Computed values

Q: What does SCAN give for tetragonal LaTi₂O₆ [No. 121] (remark: doubtful: it includes the strain energy of another functional's geometry)?
A: The E_form is -3.25 eV atom⁻¹.

Task: estimate the DFT-LDA result for Ti2Ge [I4/mcm] (remark: doubtful: it includes the strain energy of another functional's geometry).
Answer: E_form -0.61 eV atom⁻¹

Task: estimate the rMS-RPBEl result for chalcopyrite ZnSnSb₂ (remark: doubtful: it includes the strain energy of another functional's geometry).
Answer: E_form -0.04 eV atom⁻¹

Q: What does DFT (PBEsol) give for rhombohedral Cd₄HgS₂Se₃ [No. 160]?
A: The E_form is -0.50 eV atom⁻¹.

Task: estimate the DFT (PBEsol) result for tetragonal ordered CdS₀.₂Se₀.₈ [No. 119].
Answer: E_form -0.58 eV atom⁻¹

Q: What does vdW-DF-cx give for monoclinic Sr₃PbCu₂O₆ [No. 5] (remark: doubtful: it includes the strain energy of another functional's geometry)?
A: The E_form is -2.11 eV atom⁻¹.

Q: What does DFT (PBEsol) give for Cu12AlSn3 [P-6m2]?
A: The E_form is -0.06 eV atom⁻¹.

Task: estimate the PET-OMat-S (machine-learned potential) result for monoclinic La₃Ni₄Ga₂ [No. 12].
Answer: E_form -0.50 eV atom⁻¹

Task: estimate the vdW-DF-C09 result for tetragonal La₂Bi₂O₄I₃Br [No. 107] (remark: doubtful: it includes the strain energy of another functional's geometry).
Answer: E_form -2.26 eV atom⁻¹

Task: estimate the DFT (PBEsol) result for tetragonal La₂FeO₄ [No. 139].
Answer: E_form -2.78 eV atom⁻¹

Task: estimate the r2SCAN meta-GGA result for Zn7S4Se3 [R3m].
Answer: E_form -0.92 eV atom⁻¹

Q: What does DFT-LDA give for orthorhombic Sr₂Sb₂O₇ [No. 36] (remark: doubtful: it includes the strain energy of another functional's geometry)?
A: The E_form is -2.28 eV atom⁻¹.

Q: What does DFT-LDA give for rhombohedral Hf₂ZrNbN₃ [No. 160] (remark: doubtful: it includes the strain energy of another functional's geometry)?
A: The E_form is -1.83 eV atom⁻¹.

Task: estimate the MACE-MPA-0 (machine-learned potential) result for orthorhombic La₂RuFeSi₄ [No. 38].
Answer: E_form -0.75 eV atom⁻¹

Q: What does r2SCAN meta-GGA give for monoclinic CaMgAuAl [No. 12]?
A: The E_form is -0.57 eV atom⁻¹.

Q: What does r2SCAN-L give for tetragonal AgZnCdAlS₄ [No. 82]?
A: The E_form is -0.88 eV atom⁻¹.